Q: What does GGA-PBEsol give for a neutral He interstitial in SrPdZnGe2 [I-4m2] (25-atom cell)?
A: The near-Fermi-level density of states (DOS, window half-width ≈ 0.4 eV) is 0.324 states/eV per atom.

Task: estimate the r2SCAN+D3(BJ) result for the point defect Ag_Bi (3-fold site) in laitakarite (Bi4Se3) [R-3m, no. 166] (sublattice concentration 1/16).
Answer: substitution energy E_sub 1.3 eV

Task: estimate the SCAN+rVV10 result for HfAgZn [I4mm, no. 107].
Answer: near-Fermi-level density of states (DOS, window half-width ≈ 0.4 eV) 0.688 states/eV per atom

Task: estimate the r2SCAN+SOC result for Cs2Rh2Se3S [Cm, no. 8] (remark: doubtful: it includes the strain energy of another functional's geometry).
Answer: formation energy from the elements -0.8 eV atom⁻¹

Q: What does SCAN give for W2B [I4/mcm, no. 140]?
A: The near-Fermi-level density of states (DOS, window half-width ≈ 0.4 eV) is 0.500 states/eV per atom.

Task: estimate the HSE result for MnCo2Bi3S6 [C2/m, no. 12].
Answer: computed VBM–CBM gap 0.0 eV

Q: What does GGA-PBEsol give for a 2D sheet of Li2ReBr6 [P-31m, no. 162] (1L) (remark: not the ground state)?
A: The magnetic moment is 0.3 μB per atom.

Q: What does PBEsol+DMFT give for Fe3AuO [Cmcm]?
A: The largest long-lived d-shell local moment in the paramagnetic state is 2.857 μB and the largest unscreened (instantaneous) d-shell local moment is 2.980 μB.

Task: estimate the PET-OMat-S (machine-learned potential) result for MgHf5Ir6 [Immm, no. 71] (remark: without LO-TO splitting).
Answer: highest phonon wavenumber at q = 0 (without LO–TO splitting) 293 cm⁻¹

Q: What does HSE give for FeCuO3(0001) surface [R-3, no. 148] (film thickness 4.5 Å) (remark: not the ground state)?
A: The magnetic moment is 0.6 μB per atom.

Q: What does optB88-vdW give for the point defect V_Pt^× (site 1 of 2) in TiSnPt2S8 [P3m1, no. 156] (periodic cell with 36 atoms) (remark: doubtful: the moment doesn't fit the electron count, so bands are partly filled on this k-mesh)?
A: The computed electronic gap between occupied and empty levels is 0.000 eV.

Task: estimate the r²SCAN result for Tl2PtBr4 [P4/mmm, no. 123].
Answer: orientationally averaged effective hole mass (harmonic average) 0.555 m₀

Task: estimate the r2SCAN+rVV10 result for Nb2WRuO8(010) surface [Cmmm, no. 65] (film thickness 6.9 Å).
Answer: γ_surf 1.4 J/m2

Task: estimate the HSE result for the point defect V_C^× in CaC6 [P6_3/mmc, no. 194] (supercell of 42 atoms, under calcium-rich conditions) (remark: doubtful: it includes the strain energy of another functional's geometry).
Answer: ΔEf 3.7 eV

Q: What does HSE06+D3 give for a 2D sheet of AsS2 [C2, no. 5] (2L) (remark: doubtful: the cells may differ in a second way, such as a distortion that only some of them made, so their differences needn't come from the stated change)?
A: The E_vac − E_VBM is 6.2 eV.

Task: estimate the HSE result for RhCu3Ga3(0001) surface [P6_3/m, no. 176] (film thickness 4.1 Å) (remark: doubtful: it includes the strain energy of another functional's geometry).
Answer: γ_surf 1.1 J/m2

Q: What does HSE12s give for V4Mo(0001) surface [R-3m, no. 166] (film thickness 8.7 Å)?
A: The near-Fermi-level density of states (DOS, window half-width ≈ 0.2 eV) is 0.885 states/eV per atom.

Task: estimate the r2SCAN+SOC result for the (110) surface of Zr2NbBi [P4/mmm] (12.9 Å film) (remark: doubtful: it includes the strain energy of another functional's geometry).
Answer: γ_surf 1.3 J/m2

Task: estimate the DD-r2SCANH result for the point defect Lu_i^× in LuF3 [Pm-3m, no. 221] (periodic cell with 32 atoms).
Answer: computed max. energy gap near EF 6.916 eV, computed electronic gap between occupied and empty levels 3.701 eV and cell spin magnetic moment 1 μB

Task: estimate the HSE result for the point defect Ag_Cd (site 3 of 4) in MgCd4ZnTe6 [P3m1, no. 156] (sublattice concentration 1/12) (remark: doubtful).
Answer: computed max. energy gap near EF 1.528 eV, cell spin magnetic moment 0.000 μB and maximum atom-resolved spin moment 0.000 μB

Q: What does r²SCAN give for Ti2ZnO(110) surface [Cmcm, no. 63] (film thickness 8.7 Å)?
A: The near-Fermi-level density of states (DOS, window half-width ≈ 0.2 eV) is 0.620 states/eV per atom.

Q: What does HSE give for Zr6MoAg(100) surface [C2/m, no. 12] (film thickness 7.0 Å) (remark: doubtful: it includes the strain energy of another functional's geometry)?
A: The γ_surf is 1.6 J/m2.

Task: estimate the r²SCAN result for Ti8Nb(110) surface [I4/mmm, no. 139] (film thickness 12.3 Å).
Answer: electron work function 4.1 eV

Q: What does r²SCAN give for the (001) surface of WRu12 [Im-3] (7.1 Å film)?
A: The electron work function is 4.8 eV.

Q: What does r²SCAN give for the point defect Pt_Sc^× (site 2 of 2) in Sc3HfPt12 [P4/mmm, no. 123] (periodic cell with 32 atoms)?
A: The average outward movement of the atoms coordinating the defect site is 0.000 Å and the largest displacement magnitude among host-lattice atoms is 0.047 Å.

Task: estimate the HSE result for K2MnH6 [Fm-3m, no. 225].
Answer: electron effective mass 0.67 m₀

Q: What does BEEF-vdW give for the point defect Bi_Sn in PtCuZn3Sn2 [P6_3/mmc, no. 194] (sublattice concentration 1/12) (remark: doubtful: it includes the strain energy of another functional's geometry)?
A: The substitution energy E_sub is 0.5 eV.

Q: What does HSE give for M-type LuTaO4 [C2/c, no. 15]?
A: The computed max. energy gap near EF is 5.653 eV and the computed electronic gap between occupied and empty levels is 5.653 eV.

Q: What does HSE give for MgAgCu(001) surface [P4/nmm, no. 129] (film thickness 10.0 Å)?
A: The computed VBM–CBM gap is 0.0 eV.

Q: What does revTPSS give for Al2GaPAs2(010) surface [Imm2, no. 44] (film thickness 17.8 Å)?
A: The E_vac − E_VBM is 5.3 eV.

Task: estimate the HSE result for N substituting for S in Na2CdSTe [P3m1] (25% N).
Answer: computed max. energy gap near EF 1.803 eV, computed electronic gap between occupied and empty levels 1.803 eV, cell spin magnetic moment 1 μB and maximum atom-resolved spin moment 0.789 μB

Task: estimate the HSE result for Pd3Au3Cu2 [Immm, no. 71] (remark: doubtful: it includes the strain energy of another functional's geometry).
Answer: formation energy from the elements -0.2 eV atom⁻¹